First-principles data

r2SCAN+rVV10 run on orthorhombic Ti3Ir2NiGa2Si (space group Amm2, no. 38) finished: energy of mixing from Ti3Ir2NiGa3 and Ti3Ir2NiSi3 in the P-62m structure = -21.13 meV/atom